* Pd8Si [No. 139]: r²SCAN optical dielectric constant (real part, 633 nm) -13, Im(ε) at 633 nm 19
* SrPtSn4 [No. 63]: r²SCAN optical dielectric constant (real part, 633 nm) -11, Im(ε) at 633 nm 22
* Y2Ru2Al [C2/c]: r²SCAN optical dielectric constant (real part, 633 nm) 2.2, Im(ε) at 633 nm 23
* In2Se3 [No. 167]: r2SCAN+rVV10 optical dielectric constant (real part, 633 nm) 13, Im(ε) at 633 nm 2.3